Simulation summary

hexagonal La2O3 (space group P-3m1), N on O's site next to interstitial H, charge +1, spin 1/2, on the O site with 6 La at a mean 2.73 Å, about C1 symmetry
functional: DD-PBE0 on HSE06 geometries
remark: this charge is never the stable one
spin population summed over all H atoms: 0.06 electrons
spin population summed over all La atoms: 0.03 electrons
spin population summed over all N atoms: 0.79 electrons
spin population summed over all O atoms: 0.13 electrons

monoclinic HfO2, H-Y pair (H_i–Y_Hf), q = +1, S = 1/2, approximately C1 symmetry
functional: PBEsol on HSE06 geometries
spin population summed over all H atoms: 0.00 electrons
spin population summed over all Hf atoms: -0.04 electrons
spin population summed over all O atoms: 1.05 electrons
spin population summed over all Y atoms: 0.00 electrons

monoclinic ZrO2 (space group P21/c), Y on Zr's site next to interstitial H, charge -1, spin 1/2, about C1 symmetry
functional: r²SCAN on HSE06 geometries
remark: this charge is never the stable one
spin population summed over all H atoms: 0.01 electrons
spin population summed over all O atoms: 0.30 electrons
spin population summed over all Y atoms: 0.00 electrons
spin population summed over all Zr atoms: 0.69 electrons